HSE06 gives extra O atom at an interstitial site near the amorphous ZrO2/amorphous Al2O3 interface (5.3 Å into the amorphous ZrO2 from interface 1, bonded to 3 Zr at charge +2, bonded to 3 Zr at charge -2, Fermi level at the VBM of amorphous ZrO2, against O2 molecules) (remark: one site in one model; the defect moves or rebonds away from this site; not converged with the cell's size; its depth differs with its charge; not checked against measurements) a formation energy of the +2 charge state of -1.16 eV.
HSE06-D3(BJ)//r2SCAN+rVV10 gives the etch step (*N)SiF3 + HF(g) → *NH + SiF4(g) (HF breaking the last Si-N back bond, with a neighbouring group of the surface as the proton's relay; once the site has reacted with 2 HF; the site also has a dative bond to *NH2) on amorphous Si3N4 with 4.3 NH2 and 4.3 NH per nm² (at the Si that starts bonded to F at 1.61, F at 1.61, F at 1.63, N at 1.73 and N at 2.15 Å, whose 1.73 Å bond breaks, 1.16 nm² cell) (remark: r2SCAN+rVV10 missed its lab check on barriers; a barrierless path may exist; a lower path may exist; its edge-sharing tetrahedra may be unusually reactive; one patch of a glass that a learned potential made; one site of one small amorphous model; the saddle covers only part of the step; the surface is metastable, as it has a lower form) an activation energy Ea with respect to the adsorbed reactant state of 2.50 eV, an E(TS) − E(separated reactants) of 1.66 eV and a reverse activation energy from an intermediate of 2.81 eV.
r2SCAN on r2SCAN+rVV10 geometries predicts that the reaction Si-CH3 + H2S → Si-SH + CH4 of one molecule with one Si-CH3 bond in porous organosilicate glass (SiCOH) with two methyl groups to three Si (modelled as Si27C18O45H54) (at one 1.84 Å bond picked as typical, with the attacked Si bonded to O at 1.62, O at 1.62, O at 1.64 and C at 1.84 Å, and the leaving C to H at 1.09, H at 1.09, H at 1.09 and Si at 1.84 Å at angles of 111°, 111° and 111° to the bond) (remark: the same calculation in r2SCAN+rVV10 missed its lab check on reaction energies; the glass is a bond-switching model) has a reaction energy (relative to the gas-phase molecule and pristine glass, by-product in the gas phase, negative if exothermic) of -0.60 eV.
LAK on r2SCAN geometries predicts that an O atom (bonded to 2 In and 1 Ga; 3.83 Å from the defect) at interstitial H (charge +1; as a hydroxyl; nearest metals Ga at 2.4 Å, Ga at 2.5 Å, Ga at 3.2 Å, Ga at 3.2 Å and In at 3.5 Å) in amorphous In-Ga-Zn-O (In:Ga:Zn = 2:3:1) (remark: such values missed their lab check; a learned potential made the glass; includes a lasting rearrangement of the glass) has a C_Q (e²qQ/h) of ¹⁷O of 4.17 MHz.
DD-r2SCAN predicts that Fe on Si's site in 3C-SiC (F-43m) (net spin 2 μB at charge +2 and 1 μB at charge +1) (remark: the spin is unsure; such barriers missed their lab check, and real ones can be far lower) has a classical hole capture barrier at charge +1 from the configuration coordinate diagram of 0.06 eV and a Marcus activation energy for hole capture by the defect in charge state +1 of 0.06 eV.
optB88-vdW//rev-vdW-DF2 gives the reaction cyclo[CH(SiCl3)CHCHCHCH]* → (Cp)* + SiCl3* on Si-terminated HfSi(210) (axes b < c < a) (remark: the same calculation in rev-vdW-DF2 missed its lab check) an activation energy from the adsorbed reactant of 0.47 eV and an apparent activation energy relative to the gas-phase reactant of -0.79 eV.
r2SCAN gives an O atom (bonded to 1 In and 3 Zn; 2.62 Å from the defect) at an O vacancy holding one H (charge -1; as H on metal; the missing O was bonded to 2 In and 2 Zn; nearest metals Zn at 1.7 Å, Zn at 2.0 Å, In at 2.1 Å, In at 2.1 Å and In at 3.1 Å) in amorphous In-Ga-Zn-O (In:Ga:Zn = 1:1:2) (remark: not checked against measurements; a learned potential made the glass; it may ionize in a larger cell; metals trap two of the electrons, and in HSE06 such forms are almost never as stable as charge +1; without the cell's charged background, about 0.2 eV higher per unit of positive charge; with the core hole its sign may differ) an O 1s binding energy shift in the initial-state approximation, relative to the O mean in the pristine film of -0.10 eV and an initial-state contribution to the O 1s binding energy shift, referenced to the same atom with no defect present of -0.43 eV.
RPBE//rev-vdW-DF2 gives the AlH(CH3)2* → Al(CH3)2* + H* step on Al-terminated Al3Ti(110) at a N(CH3)2 precoverage of 3.6 nm⁻² (1.4 nm² cell) (remark: the layer rearranges into a higher form than its reference, and a lower one may exist; only an estimate, as no saddle converged; it binds differently on the clean surface) a ΔETS relative to the clean surface (gas-phase reference for both) of 0.46 eV.
r2SCAN ΔSCF on r2SCAN+rVV10 geometries gives a surface Ta atom (bonded to 5 N, and to N of the adsorbate; 0.6 Å below the adsorbate-free surface's top heavy atom; one of 2 alike) beside intact adsorbed SiH2(NHtBu)2 on bare cubic TaN(100), distorted (coverage 0.65 per nm²) (remark: its lab check passed, but had no case like this; the thin slab distorts; the surface is metastable, as it has a lower form; the slab is probably too thin, so it may be 0.4 eV off; its calibration, in a metal, may not carry over) an EB(Ta 4f7/2) (EF = 0, calibrated to one experimental line) of 23.78 eV.
rev-vdW-DF2//r2SCAN+rVV10 gives the etch step (*Ge)2(*GeCl)GeCl + Br(g) → (*Ge)2GeBrCl + *GeCl• (Br• breaking the Ge-Ge dimer bond) on Ge(100)-(2×1) passivated with one Cl per dimer atom (two per dimer) (1.28 nm² cell) (remark: not checked against measurements; without the halogen atom's spin-orbit coupling) an E_ads before reaction (negative = bound) of -0.43 eV and an energy of reaction, separated reactants to product of -1.33 eV.
binary-encounter-Bethe (BEB) theory on G0W0 levels//ωB97X-D3(BJ) gives gaseous SiCl3(NEt2) (name: trichloro(diethylamino)silane) (remark: not checked against measurements) an electron energy at which the ionization cross section peaks of 72 eV.
BEEF-vdW on rescaled rev-vdW-DF2 geometries gives subsurface interstitial S under the Ni/Si-terminated NiSi(010) surface (axes b < a < c, 1.7 S atoms/nm², most stable site 2.15 to 4.3 Å deep) (remark: the same calculation in rev-vdW-DF2 missed its lab check on pure metals; metastable, as a structure with a displaced host atom lies over 1 eV lower) a S absorption energy relative to H2S(g) − H2(g) (negative if exothermic) of 3.26 eV and an energy difference ΔE with respect to S at the surface adsorption site of 5.03 eV.
ωB97X-D3(BJ) gives the gas-phase ligand exchange Ti(N(CH3)2)2Cl2 + Si2H6 → TiH(N(CH3)2)2Cl + SiH3SiH2Cl an activation entropy at 298 K and 1 bar relative to the separated reactants on the singlet surface of -175.9 J/(mol K) and a zero-point energy of the singlet transition state relative to the separated reactants of 4.9 kJ/mol.
PBEsol gives the Mg cluster of 5 atoms on the hydroxylated α-Al2O3(0001) surface, with 15.3 bridging OH per nm² (lowest form found, unreacted with the surface) (remark: the same calculation in r2SCAN+rVV10 missed its lab check) a binding energy per atom relative to isolated adatoms (positive = bound) of 0.44 eV, an energy per atom above the bulk-metal reference of 0.86 eV, a cluster binding energy per atom with respect to atoms in vacuum (> 0 if bound) of 0.85 eV and a binding energy relative to separate adsorbed clusters of 3 and 2 atoms (positive if bound) of 1.18 eV.
harmonic transition-state theory on rev-vdW-DF2 predicts that the reaction (CH3)2NNH2* → N(CH3)2* + NH2* on Ru(0001) precovered with 1.3 dmbd per nm² (1.59 nm² cell, dmbd: 2,3-dimethylbutadiene) (remark: this method missed its lab check on clean surfaces' barriers; any barrier to entering the layer is left out; may be too fast, as any rise to the separated fragments isn't counted) has a log10 of the reactive sticking coefficient at 300 °C, neglecting site blocking by the layer of 0.0.
r2SCAN-D4/SMD//B3LYP-D4 predicts that Si–N bond cleavage by aqueous H2F3⁻ in the silicon nitride cluster model Si(NHSiH3)F2-NHSiH3 (3 further explicit waters, etchant at 1 mol/L, associative path) (remark: this method missed its lab check; rough, as its top isn't a saddle; ωB97M-V's Si-N barriers are far below those from measured etch rates) has a ΔG‡ at 25 °C (maximum rise in G from the reactants or any prior minimum) of 50.5 kJ/mol and a log10 of the per-bond transition state theory rate in s⁻¹ at 25 °C in 1 M etchant of 3.9.
transition-state theory on HSE06-D3(BJ)//r2SCAN+rVV10 predicts that the reaction O-H* + POCl3 → O-POCl2* + HCl (first ligand exchange) on α-cristobalite SiO2(101) with a single-silanol surface concentration of 4.9 × 10¹⁴ cm⁻² (1.63 nm² cell) (remark: r2SCAN+rVV10 missed its lab check on barriers) has a common logarithm of the reaction rate in s⁻¹ per open site under 1 Torr of reactant gas at 100 °C of -12.0, a common logarithm of the reaction rate in s⁻¹ per open site under 1 Torr of reactant gas at 200 °C of -9.5, a common logarithm of the reaction rate in s⁻¹ per open site under 1 Torr of reactant gas at 300 °C of -7.8, a common logarithm of the reaction rate in s⁻¹ per open site under 1 Torr of reactant gas at 400 °C of -6.6, a decadic logarithm of the unimolecular rate constant (s⁻¹) for reaction of the adsorbed complex at 100 °C of -9.4 and a decadic logarithm of the unimolecular rate constant (s⁻¹) for reaction of the adsorbed complex at 200 °C of -5.0.
ωB97M-V/SMD//B3LYP-D4 predicts that Si–N bond cleavage in water of the SiON model cluster Si(OSiH3)2(NH2)–NHSiH3 by OH⁻ accompanied by N(CH3)4⁺ (3 further explicit waters, etchant at 1 mol/L, its parts already together, associative path) (remark: this method missed its lab check; probably overstates the barrier, as another protonated group would leave first; ωB97M-V's Si-N barriers are far below those from measured etch rates) has a Gibbs energy of activation at 25 °C taken as the largest increase from the reactants or any preceding minimum on or off the reaction path of 48.7 kJ/mol and a log10 of the pseudo-first-order Eyring rate constant per bond in s⁻¹ at 25 °C and 1 mol/L preassociated etchant of 4.3.
HSE06 ΔSCF on r2SCAN geometries gives the As_{Ga}–Zn_{Ga} complex in zinc-blende GaAs (charge +1, atom: Zn with 4 As at 2.42 to 2.48 Å, part of the defect) (remark: such values missed their lab check, which had only other elements; one k-point can split like atoms by about 0.3 eV) a Zn 2p core-level shift with respect to Zn_Ga in the -1 charge state of 0.56 eV.
HSE06-D3(BJ)//r2SCAN+rVV10 gives the reaction Hf(SCH3)3* + Cl* → Hf vacancy + HfCl(SCH3)3(g) at a top Hf atom (originally bonded to 4 O and 3 Cl) on Cl-covered monoclinic HfO2(-111), 9.2 Cl atoms/nm² (1.31 nm² cell) (remark: not checked against measurements; includes the strain of a crowded layer; may include a rearrangement of the surface) a desorption energy of the etching product of 3.39 eV.
DD-r2SCAN gives Ir_{Zr} in monoclinic ZrO2 (P21/c, #14) (net spin 2 μB at charge +1 and 1 μB at charge 0) (remark: the spin is unsure; the host also self-traps holes; from an extrapolated curve; such barriers missed their lab check, and real ones can be far lower) a classical hole capture barrier at charge 0 from the configuration coordinate diagram of 0.48 eV.
HSE06 on r2SCAN geometries gives an In atom (bonded to 6 O at 2.06 to 2.48 Å) in amorphous oxide of In and Ga in the atomic ratio 3:1 (defect-free, quenched sample 5) (remark: such values missed their lab check, which had only other elements; a learned potential made the glass) a ¹¹⁵In NMR quadrupolar coupling parameter C_Q of 324 MHz.
HSE06 on r2SCAN geometries gives crystalline InGaZnO4 (R3m) at a substitutional B doping level of 1.4×10²¹/cm³ (In-site fraction 11.1%) (crystal with Ga and Zn in separate layers, periodic array of neutral dopants, at the undoped r2SCAN lattice, site symmetry m, no spin-orbit coupling) (remark: not checked against measurements) a calculated EC − EV of the undoped host of 2.995 eV.
r2SCAN gives amorphous La2O3 with one added Y atom (charge +3, mean over cells) (remark: a learned potential made the glass) a Bader charge of Y in the initial state of the migration of 2.20 e, a M_tot (initial state of migration) of 0.0 Bohr magnetons, an Y nearest-neighbor distance before migration of 2.20 Å and an initial-state strain energy of the glass matrix for migration of 3.63 eV.
LAK on r2SCAN geometries predicts that an O atom (bonded to 1 In, 1 Ga and 1 Zn; 3.60 Å from the defect) at an O vacancy with one H 3.2 Å away (charge -1; as H on metal; the missing O was bonded to 1 In, 1 Ga and 2 Zn; the metals nearest to the vacant site are Ga at 1.5 Å, In at 1.9 Å, Zn at 2.2 Å, In at 3.0 Å and In at 3.6 Å) in amorphous In-Ga-Zn-O (In:Ga:Zn = 2:1:2) (remark: such values missed their lab check; a learned potential made the glass; metals trap two of the electrons, and in HSE06 such forms are almost never as stable as charge +1) has a C_Q (e²qQ/h) of ¹⁷O of 4.45 MHz.
r2SCAN+rVV10//rev-vdW-DF2 gives SiBr3N(CH3)2* dissociating to N(CH3)2* + SiBr3* on Mo/Si-terminated tetragonal MoSi2 (110) (remark: not checked against measurements; an adsorbate has partly split) a reaction energy for separately adsorbed reactants and products of -0.08 eV.
HSE06 gives the B_{Al}–N_{i} complex in w-AlN (charge +1, spin 1, about Cs symmetry, nucleus: N with 4 Al at 1.84 to 1.87 Å, 2.64 Å from the atom with the most spin) (remark: the ground state is unsure) a p-orbital spin population in the atom's PAW sphere of 0.030 electrons.
ωB97M-V//ωB97X-D3(BJ) gives the gas-phase protolysis Ru(Me-amd)2(CO)2 + H2O2 → Ru(Me-amd)(OOH)(CO)2 + HMe-amd (HMe-amd: N,N'-dimethylacetamidine, Me-amd: N,N'-dimethylacetamidinate) (remark: this method missed its lab check on transition metals' reaction enthalpies) a reaction enthalpy ΔHr (298 K) of 64.9 kJ/mol, a Gibbs free energy of reaction at 100 °C and 1 bar of 57.2 kJ/mol, a Gibbs free energy of reaction at 200 °C and 1 bar of 53.2 kJ/mol, a Gibbs free energy of reaction at 300 °C and 1 bar of 49.0 kJ/mol and a Gibbs free energy of reaction at 400 °C and 1 bar of 44.4 kJ/mol.
r2SCAN ΔSCF on r2SCAN+rVV10 geometries gives a C atom (bonded to 3 C, and to Mo of the surface) of intact adsorbed Pt(MeCp)Me3 on bare Mo(110) slab (coverage 0.89 per nm²) (remark: its lab check passed, but had no case like this; partly dissociated, with a bond stretched by over 18%) an EB(C 1s) (EF = 0, calibrated to one experimental line) of 284.69 eV.
HISS gives the V_O + 2H defect close to the interface of HfO2/SiO2 on Si0.75Ge0.25(001) strained to match Si (1.3 Å into the amorphous SiO2 from interface 1, the upper (001) face of Si0.75Ge0.25 against SiO2) (remark: one site in one model; not checked against measurements) a binding energy against dissociation into 2 free H atoms (positive = bound), with charge +2 conserved of 4.89 eV, a binding energy against dissociation into 2 free H atoms (positive = bound), with charge 0 conserved of 6.37 eV, an energy gained on binding 2 isolated hydrogen atoms, Fermi level at the VBM of Si0.75Ge0.25 of 6.37 eV, an Eb relative to 2 isolated H atoms (Eb > 0 if bound), EF at midgap of Si0.75Ge0.25 of 6.37 eV and a dissociation energy into 2 free H atoms, Fermi level at the CBM of Si0.75Ge0.25 of 6.37 eV.
HSE06 on r2SCAN geometries predicts that an O atom (bonded to 1 In, 1 Ga and 2 Zn; 3.90 Å from the defect) at interstitial H (charge +1; as a hydroxyl; nearest metals Ga at 2.4 Å, Ga at 2.4 Å, Zn at 2.4 Å, Ga at 2.8 Å and Zn at 3.1 Å) in amorphous In-Ga-Zn oxide (In:Ga:Zn = 1:4:1) (remark: such values missed their lab check; a learned potential made the glass) has a C_Q (e²qQ/h) of ¹⁷O of 2.10 MHz.
r2SCAN+rVV10 predicts that a bilayer of GaSe-type Ga2SeTe (Se-Ga-Ga-Te from the bottom) on ZrSe2 in AbC BccB stacking (sites lettered from the bottom, anions in capitals, strained to a common lattice) (remark: not checked against measurements) has an energy relative to AbC AbbA stacking of 16.70 meV per unit cell, an interlayer spacing d (between the facing atomic planes) of 3.265 Å, an electrostatic potential jump from the vacuum below to the vacuum above of 354.6 mV, an in-plane rigid-layer mode frequency of 11.2 1/cm, a rigid-layer compressional mode frequency of 26.6 1/cm and a Δne transferred from the lower to the upper layer of -0.62 ×10¹² cm⁻².